First-principles data

HSE06 ΔSCF on r²SCAN+rVV10 geometries gives a surface O atom (bonded to 3 Hf, and to Ga of the adsorbate; 0.3 Å below the adsorbate-free surface's top heavy atom) beside the adsorbed product of the step GaEt3 → GaEt2* + Et* on pristine (-111) facet of m-HfO2 (adsorption density 0.76 nm⁻²) (remark: its lab check passed, but had no case like this; the product may have lower forms) an E_B(O 1s) (adsorbate-free surface E_vac = 0, calibrated to one experimental line) of 535.48 eV and a XPS chemical shift of O 1s from the substrate component of 0.00 eV. PBEsol ΔSCF on r²SCAN+rVV10 geometries gives a surface O atom (bonded to 3 Al; accepting an H bond from O; 2.3 Å below the adsorbate-free surface's top heavy atom) beside intact adsorbed acetic acid on hydroxylated α-Al2O3(0001), with 5.1 terminal OH and 5.1 bridging OH per nm² (coverage 0.73 per nm²) (remark: a bond of the surface opens) an E_B(O 1s) (adsorbate-free surface E_vac = 0, calibrated to one experimental line) of 536.43 eV and a XPS chemical shift of O 1s from the substrate component of -0.08 eV. PBEsol ΔSCF on r²SCAN+rVV10 geometries predicts that a surface O atom (bonded to Si, and to Al of the adsorbate; 0.3 Å below the adsorbate-free surface's top heavy atom) beside the adsorbed product of the step O-AlMe2* + N2O → O-AlMe(OMe)* + N2 (earlier: AlMe3 monomer binds at O-H and loses Me as CH4) on (101) face of alpha-cristobalite SiO2 carrying 4.9 hydroxyls per square nanometre as single silanols (adsorption density 0.61 nm⁻²) (remark: its lab check passed, but had no case like this; the product may have lower forms) has an E_B(O 1s) (adsorbate-free surface E_vac = 0, calibrated to one experimental line) of 536.81 eV and a XPS chemical shift of O 1s from the substrate component of -1.13 eV. r²SCAN ΔSCF on r²SCAN+rVV10 geometries gives a surface O atom (bonded to H and Zr; accepting an H bond from O; 0.3 Å above the adsorbate-free surface's top heavy atom) beside intact adsorbed Ti(NMe2)4 on hydroxylated (-111) surface of monoclinic ZrO2 with 4.5 bridging OH groups per nm² (adsorption density 0.75 nm⁻²) (remark: its lab check passed, but had no case like this; a bond of the surface opens) an E_B(O 1s) (adsorbate-free surface E_vac = 0, calibrated to one experimental line) of 535.37 eV, a XPS chemical shift of O 1s from the substrate component of 0.71 eV, an initial-state O 1s chemical shift referenced to the substrate signal of -0.29 eV and a ΔBE_final(O 1s) vs. substrate peak of 1.00 eV.